compound & system & method & remark & result \\
\hline
zinc-blende GaAs & migration of the hydrogen interstitial, path: the lowest for long-range travel, charge +1 & r2SCAN & this method missed its lab check & ΔV$_{m}$ (> 0 if the migration barrier rises under compression) -6.3 Å3; lowest slope of migration energy vs. tensile biaxial strain in the (001) plane among hop orientations 20 meV/%; rate of change of the diffusion barrier with equibiaxial tensile strain in the (001) plane, highest value over orientations 57 meV/%; lower limit over orientations of the slope of hopping barrier versus tensile strain, uniaxial loading along [110] 7 meV/%; max. dE_m/dε over orientations (uniaxial stress ∥ [110], tensile ε > 0) 49 meV/% \\
monoclinic HfO$_{2}$ & migration of the silver interstitial, path: the lowest for long-range travel within one plane, charge +2 & r2SCAN & a rival form or path lies close; not checked against measurements & ΔV$_{m}$ (> 0 if the migration barrier rises under compression) 5.2 Å3 \\
monoclinic ZrO$_{2}$ & migration of the hydrogen interstitial, path: the lowest for long-range travel within one plane, charge +1 & r2SCAN & a rival form or path lies close; not checked against measurements & ΔV$_{m}$ (> 0 if the migration barrier rises under compression) 1.6 Å3; slope of migration energy vs. tensile biaxial strain in the (001) plane -1 meV/%; change in migration barrier per unit tensile strain, uniaxial stress along [100] 0 meV/% \\
α-Ti & migration of the fluorine interstitial, path: the lowest for long-range travel & PBEsol & this method missed its lab check & ΔV$_{m}$ (> 0 if the migration barrier rises under compression) 4.7 Å3; slope of migration energy vs. tensile biaxial strain in the (001) plane -41 meV/%; lower limit over orientations of the slope of hopping barrier versus tensile strain, uniaxial loading along [100] -14 meV/%; max. dE_m/dε over orientations (uniaxial stress ∥ [100], tensile ε > 0) -10 meV/% \\